DFT results

We ran GGA-PBEsol on the As2Ga3P(100) surface in Imm2 (film thickness 3.9 Å) and found that its electron affinity is 3.74 eV.
When the (110) surface of zinc-blende CdSe in F-43m (4.3 Å film) is calculated with PBEsol+D3(BJ), the electron affinity is 3.82 eV. Experimentally, CdSe (wurtzite, P63mc) has an electron affinity of 4.95 eV (300 K).
We ran LDA on the LiNiO2(100) surface in C2/m (film thickness 4.7 Å) and found that its electron affinity is 6.77 eV.
When a 2D form of As2Se3 is calculated with RPBE, the electron affinity is 3.24 eV.
When a 2D form of CdCl2 in R-3m (thickness 1 layer) is calculated with PBEsol+D3, the electron affinity is 3.71 eV.
When Zr at the Hf position (ZrHf) in a sheet of GeHf2O6Sn (sublattice concentration 1/6) is calculated with optB88-vdW (remark: doubtful), the electron affinity is 2.75 eV.
We ran GGA-PBEsol on the (100) surface of Zn5S3Te2 in C2 (8.9 Å film) and found that its electron affinity is 4.15 eV.
We ran GGA-PBE on the (10-10) surface of NaBaP in P-62m (6.8 Å film) and found that its electron affinity is 2.06 eV.
We ran r²SCAN+D3(BJ) on the Cd2SSe2Zn(100) surface in I-4m2 (film thickness 8.4 Å) and found that its electron affinity is 4.02 eV.
We ran r²SCAN on the (11-20) surface of Pb3SSeTe in P3m1 (6.5 Å film) and found that its electron affinity is 3.94 eV.
When a sheet of BiSbTe3 in C2/m (1 layer) is calculated with PBEsol+D3(BJ), the electron affinity is 4.36 eV.
When a 2D form of BrIO2Sb2 in P4mm (2-layer-thick film) is calculated with LDA (remark: doubtful), the electron affinity is 5.43 eV.